Calculated properties

We ran CCSD(T) with measured sublimation enthalpies on the reaction Ir(C2H4)2Cp(g) + 6 chd(g) → Ir(s) + 7 C6H6(g) + 7/2 H2(g) + 3 CH4(g) (chd: 1,3-cyclohexadiene) and found that its enthalpy of reaction at 298 K is -4.98 eV.
When an O atom (neighbours Zn at 1.89 Å (which has 4 O), In at 2.07 Å (5 O), In at 2.23 Å (5 O)) in low-density amorphous InGaZnO4 (4.75 g/cm³) (defect-free, quenched sample 6) is calculated with r2SCAN ΔSCF (remark: not checked against measurements; a learned potential made the glass), the EB(O 1s) − ⟨EB(O 1s, defect-free film)⟩ is -0.69 eV.
When antisite mixing between the sublattices of Al3Sc (scandium trialuminide) (Pm-3m) (long-range order parameter 0.74, where 1 is ordered and 0 random) is calculated with LDA on PBEsol geometries, the Fermi-level DOS per atom is 0.48 states/(eV atom) and the energy per atom relative to the perfect crystal is 0.140 eV per atom.
We ran r2SCAN+SOC on Li2AgAl (F-43m) (remark: not checked against measurements) and found that its G/A (ballistic) across (001) is 0.847 ×10¹⁵ S/m², its G/A (ballistic) across (110) is 0.825 ×10¹⁵ S/m², its G/A (ballistic) across (111) is 0.854 ×10¹⁵ S/m² and its direction-averaged specific Sharvin conductance is 0.842 ×10¹⁵ S/m².
We ran transition-state theory on HSE06-D3(BJ)//r2SCAN+rVV10 on the reaction N-H* + Ru(EtCp)2 → N-Ru(EtCp)* + EtCpH (Ru(EtCp)2 = bis(ethylcyclopentadienyl)ruthenium) at a full inhibitor layer of HCOOH (bound by HCOOH + NH2* → CHO2* + NH3; 4.3 per nm²), less one molecule per cell, on amorphous Si3N4 with surface densities of 4.3 NH2 and 4.3 NH per nm² (1.16 nm² cell, gas at 10 Pa) (remark: not checked against measurements; its edge-sharing tetrahedra may be unusually reactive; one patch of a glass that a learned potential made; the separated products may be too high; the slab has a lower form; with estimated vibrations) and found that its Ea for desorption of the gaseous product (Arrhenius, 250 °C) is 1.25 eV and its log10 of the desorption rate constant of the gaseous product in s⁻¹ at 250 °C is 6.3.
We ran r2SCAN ΔSCF on an Al atom (bonded to 1 O at 2.01 Å and 8 Ti at 2.74 to 3.12 Å; in the electrode's outer plane) in a stack of amorphous HfO2 capacitor with Ti3AlC(001) electrodes (remark: atoms' shifts narrowly missed their lab check; one small model of the interface; the stack's own moments are left out; the frozen core made Al's shifts 12% off in test molecules) and found that its EB(Al 2p) − mean EB(Al 2p, electrode interior) is 0.39 eV.
When the gas-phase dissociative ionization e⁻ + GeH2(CF3) → GeH2 + CF3⁺ + 2 e⁻ is calculated with r2SCAN-D4//ωB97X-D3(BJ) (remark: not checked against measurements), the thermochemical threshold Eth(0 K) is 11.25 eV.
We ran HSE06 on r2SCAN+rVV10 geometries on Pca2₁ HfO2 with 6.25% Al on cation sites, compensated by vacancies on 1.56% of O sites ((111) film at +2% biaxial strain, one quasi-random Hf30Al2O63 cell, uniform polarization reversal through the tetragonal structure) (remark: the tetragonal structure is distorted) and found that its theoretical band gap (at the transition state) is 5.5 eV.
When Fe on Al's site in wurtzite AlN (P63mc) (in its lowest form at each charge) is calculated with DD-r2SCAN (remark: not checked against measurements), the lowest principal value of the defect elastic dipole, q = +1, Fermi energy at the valence-band maximum (expansion positive) is 1.6 eV, the intermediate principal double-force moment of the defect (elastic dipole, positive = expansive), charge +1, Fermi level at the top of the valence band is 1.6 eV and the highest elastic dipole principal value for the defect with charge +1, Fermi level at the top of the valence band (expansion positive) is 3.8 eV.
We ran r2SCAN+rVV10 on a Pca2_1 ZrO2 (001) slab in vacuum (12 cation layers) (polar axis c, with 1 × (F⁻ added on the positive face and O replaced by F on the negative face) per 27 Å² cell) (remark: not checked against measurements; the k-mesh can miss a band edge) and found that its bulk-based EA of the positively polarized surface is 2.35 eV and its electron affinity E_vac − EC (bulk EC, surface with negative bound polarization charge) is 2.99 eV.
We ran rev-vdW-DF2 on C2H2 on N/Rh(111) at an N precoverage of 4.0 atoms/nm² (1.01 nm² cell) (remark: this method missed its lab check on clean surfaces) and found that its binding energy to the surface (negative if bound) is -2.58 eV and its E_ads − E_ads(clean surface), positive if weaker is 0.28 eV.
When chromium replacing silicon (CrSi) in alpha-quartz silicon dioxide (P3_221) (charge -2, spin 2, about C2 symmetry, nucleus: O with 2 Si at 1.59 to 1.64 Å, 4.34 Å from the atom with the most spin, mean of 2 alike) is calculated with DD-PBE0 on HSE06 geometries, the ¹⁷O Fermi contact term is -0.46 MHz, the electron–nuclear dipolar coupling constant T for ¹⁷O (A∥ = A_iso + 2T) is -0.16 MHz, the e²qQ/h for ¹⁷O is -4.88 MHz and the net spin within the atom's Voronoi cell is 0.002 electrons.
We ran DFT (PBEsol) on a vacancy on the scandium sublattice (VSc) in Al2Sc (Fd-3m) (remark: the same calculation in r2SCAN missed its lab check on diffusion in compounds) and found that its E_mig is 0.90 eV and its Q (formation plus migration), stoichiometric crystal at 300 °C is 3.01 eV.
When the gas-phase reaction HfI4 + SiH(OSiH3)3 → HfHI3 + SiI(OSiH3)3 (second reactant: a molecular model of a hydride; surface modeled: silica) is calculated with transition-state theory with Eckart tunneling on r2SCAN-D4//ωB97X-D3(BJ) (remark: not checked against measurements; another of the model's groups binds in the highest saddle, which may lie too low), the log10 k_HPL at 100 °C (k in cm³/molecule/s) is -26.3, the log10 k_HPL at 200 °C (k in cm³/molecule/s) is -24.2, the log10 k_HPL at 300 °C (k in cm³/molecule/s) is -22.8 and the log10 k_HPL at 400 °C (k in cm³/molecule/s) is -21.7.
When a Si atom (bonded to 1 H at 1.48 Å and 3 Si at 2.31 to 2.35 Å; bonded to the added H; 2.0 Å into the Si from the interface) at N on Si's site with added H (charge 0; 3.5 Å into the Si from the interface) in a stack of SiO2-covered Si(001) is calculated with r2SCAN ΔSCF on HSE06 geometries (remark: atoms' shifts narrowly missed their lab check; one small model of the interface; the frozen core made Si's shifts 12% too large in test molecules), the defect-induced shift in the Si 2p binding energy of the same atom is -0.14 eV.
We ran collision-limit rate theory on CCSD(T)//ωB97X-D3(BJ) on the ligand-exchange pathway from TiI4 + AlH(CH3)2 to TiHI3 + Al(CH3)2I in the gas phase (remark: not checked against measurements; no saddle was found, and the real rate may be far lower) and found that its log10 of an upper bound on the high-pressure-limit rate coefficient in cm³ molecule⁻¹ s⁻¹ at 100 °C is -10.9, its log10 of an upper bound on the high-pressure-limit rate coefficient in cm³ molecule⁻¹ s⁻¹ at 200 °C is -10.3, its log10 of an upper bound on the high-pressure-limit rate coefficient in cm³ molecule⁻¹ s⁻¹ at 300 °C is -9.9 and its log10 of an upper bound on the high-pressure-limit rate coefficient in cm³ molecule⁻¹ s⁻¹ at 400 °C is -9.7.
When gaseous SbH2(NHMe)⁺ (doublet, cation of: dihydrido(methylamido)antimony) is calculated with ωB97X-D3(BJ), the ZPE is 1.819 eV.
When nitrogen replacing antimony (NSb) in zinc-blende aluminum antimonide (neutral, 1e20 defects/cm³) is calculated with PBEsol (partly with r2SCAN force constants) + T-matrix and Boltzmann transport (remark: the same calculation in r2SCAN missed its lab check), the lattice thermal conductivity at room temperature with defect scattering from the mass difference only is 26.5 W m-1 K-1 and the lattice thermal conductivity at room temperature with defect scattering from force-constant changes only is 25.4 W m-1 K-1.
When an N vacancy in the near-interface region of Si3N4 on polar-face Al0.25Ga0.75N (5.0 Å into the amorphous Si3N4 from interface 1, the metal face, (0001), of Al0.25Ga0.75N against Si3N4, total charge +2, reaction: H in the N vacancy → the vacancy + H on a nearby anion) is calculated with r2SCAN meta-GGA (remark: one path at one site in one model; may include a change elsewhere in the stack; only H's modes are counted; not checked against measurements), the ΔZPE of the forward barrier for H is -0.084 eV, the zero-point energy contribution to the forward reaction barrier for deuterium is -0.060 eV, the ZPVE correction to the reverse reaction barrier with H is -0.169 eV, the zero-point contribution to the barrier of the back reaction with deuterium is -0.119 eV, the ZPE correction to the reaction energy (H) is 0.084 eV and the zero-point energy correction to the reaction energy, with deuterium is 0.060 eV.
When an O atom (bonded to 3 In; 3.01 Å from the defect) at interstitial H (charge -1; as a hydroxyl; nearest metals In at 2.6 Å, In at 2.7 Å, In at 2.8 Å, In at 2.9 Å and In at 2.9 Å) in amorphous indium-zinc oxide (5:1 In:Zn) is calculated with r2SCAN meta-GGA (remark: such values missed their lab check; a learned potential made the glass; it may ionize in a larger cell; metals trap two of the electrons, and in HSE06 such forms are almost never as stable as charge +1; includes a lasting rearrangement of the glass), the ¹⁷O quadrupole coupling C_Q (eQV_zz/h) is 5.10 MHz and the asymmetry parameter η of the electric field gradient tensor is 0.46.
We ran r2SCAN-D4//ωB97X-D3(BJ) on the gas-phase dissociative electron attachment e⁻ + CuEt → Cu⁻ + C2H5 (remark: not checked against measurements) and found that its thermochemical threshold Eth(0 K) is 0.97 eV.
When the reaction Al(acac)* + F* + Hacac(g) → Al(acac)2* + HF(g) at a top Al atom (originally bonded to 5 F) on α-AlF3(11-20) (1.39 nm² cell) is calculated with ωB97M-V//r2SCAN+rVV10 (remark: not checked against measurements; a state may be metastable), the reaction energy of the ligand's uptake is -0.47 eV.
We ran HSE06-D3(BJ)//r2SCAN+rVV10 on the etch step HCl(g) → Cl (on 1 Ti) + H (on 1 O) (HCl splitting its H-Cl bond, starting over Ti and O) on fluorinated anatase TiO2(001), with 4.7 terminal F per nm² (1.28 nm² cell) (remark: not checked against measurements) and found that its energy barrier from the adsorbed state is 0.19 eV, its energy of the TS referenced to the separated reactants is 0.01 eV, its backward reaction barrier is 0.61 eV and its highest overall barrier between any state and a later state on the energy profile is 0.19 eV.
When the reaction BH3(g) → BH2* + H* (dissociative adsorption) at the two atoms of one dimer (bare Si and bare Si) on clean Si0.75Ge0.25(001)-(2×1) (2.41 nm² cell) is calculated with HSE06-D3(BJ)//r2SCAN+rVV10 (remark: r2SCAN+rVV10 missed its lab check on barriers; one random arrangement of the alloy), the energy barrier measured from the adsorbed state is 0.10 eV, the apparent barrier referenced to separated reactants is -2.03 eV and the backward reaction barrier is 0.01 eV.
We ran harmonic transition-state theory on r2SCAN+rVV10//rev-vdW-DF2 on breakdown of W(CH3)Cl4 already adsorbed on tungsten (110) into WCl4* and CH3* (remark: the same calculation in rev-vdW-DF2 missed its lab check on barriers) and found that its decadic logarithm of the forward rate coefficient in s⁻¹ at 200 °C is 9.7, its decadic logarithm of the forward rate coefficient in s⁻¹ at 300 °C is 10.2, its decadic logarithm of the forward rate coefficient in s⁻¹ at 400 °C is 10.6 and its 300 °C reverse rate constant per site at unit coverages, log10(k/s⁻¹) is 3.2.
We ran vdW-DF2 on bis(1-dimethylamino-2-propoxo)nickel adsorbed on bare Cu(111) (coverage 0.67 per nm², intact) (remark: partly dissociated, with a bond stretched by over 18%) and found that its length of the shortest adsorbate-to-surface Ni-Cu bond is 2.53 Å.
When the reaction Si-H* + Ru(PhEt)(Et-chd) → Si-Ru(PhEt)(Et-chd·H)* (Ru(PhEt)(Et-chd) = (1-ethyl-1,4-cyclohexadiene)(ethylbenzene)ruthenium) on H-passivated Si(100)-2×1 with each dimer atom bonded to one H (1.18 nm² cell) is calculated with optB88-vdW//r2SCAN+rVV10 (remark: not checked against measurements), the annealed-surface reaction energy, separated reactants to adsorbed products is -1.06 eV.
We ran detailed balance with unit sticking on rev-vdW-DF2 on surface-adsorbed cyclo-CH2CH2CH2CHCH on Si-terminated, (10-11)-oriented hexagonal MoSi2 (remark: this method missed its lab check on binding energies) and found that its log10(k_des/s⁻¹) at 200 °C is 3.2, its log10(k_des/s⁻¹) at 300 °C is 5.8 and its log10(k_des/s⁻¹) at 400 °C is 7.6.
When an F atom (bonded to 2 Al of the surface; one of 2 alike) of reacted F2 (split into 2 × F (on Al)) on bare (110) face of NiAl (coverage 1.08 per nm²) is calculated with r2SCAN ΔSCF on r2SCAN+rVV10 geometries (remark: not checked against measurements; other products may be lower), the F 1s binding energy shift relative to F bonded to F in gas-phase F2, after adding the work function of the adsorbate-free surface is -6.97 eV, the F 1s core-level shift in the initial-state approximation (referenced to F bonded to F in gas-phase F2, with the pre-adsorption work function added) is -2.52 eV and the core-hole screening component of the F 1s XPS shift relative to F-bonded F in gaseous F2 after adding the work function of the surface without the adsorbate is -4.45 eV.
When molybdenum at an interstitial site (Mo_i) in WN (tungsten mononitride) (Pm-3m) is calculated with optB86b-vdW on r2SCAN geometries (remark: not checked against measurements), the solution energy of Mo relative to bulk Mo is 0.15 eV.
We ran HISS on an O vacancy in amorphous Ga-Zn oxide (Ga:Zn = 5:1) (mean over sites) (remark: a learned potential made the glass; not checked against measurements) and found that its Em,min for one vacancy hop, q = +2 is 0.80 eV.
We ran r2SCAN+rVV10 on Mo adatom on porous free-standing graphene lacking one six-atom ring, the 6 dangling-bond edge atoms each capped by one H (where it lands) and found that its Bader charge of Mo is 0.65 e, its Hirshfeld-partitioned spin magnetization on Mo is 3.90 μ_B, its total magnetic moment is 4 μ_B and its d_min(Mo–C) is 2.18 Å.